Simulation summary

Task: estimate the DFT-r2SCAN result for tetragonal tantalum trialuminide (I4/mmm, No. 139) (D022 structure, under a constant hydrostatic tension of 2 GPa, in shear on (001) along [010], other stresses relaxed, stress and strain counted from the hydrostatic state) (remark: past the first instability in r2SCAN).
Answer: shortest Ta–Al bond length at peak stress among bonds present in the unstrained crystal 2.67 Å, largest separation of initially neighbouring tantalum and aluminum atoms at the highest stress reached 3.59 Å, smallest aluminum–aluminum separation at maximum stress between atoms that were neighbours at zero strain 2.63 Å and d_max(Al–Al) at peak stress over the neighbour pairs of the undeformed lattice 3.41 Å